r²SCAN run on Al5CoY in P4/mmm, iron substituting for cobalt, 25% Fe finished: lattice constant a = 4.182 Å, lattice constant c = 6.845 Å, average distance from the dopant site to its 8 nearest neighbors = 2.440 Å, relative change in volume per atom = 0.223 %
GGA-PBEsol run on Cu2NiCo5 in Pmm2 finished: lattice constant a = 2.474 Å, cell length b = 8.078 Å, lattice constant c = 4.250 Å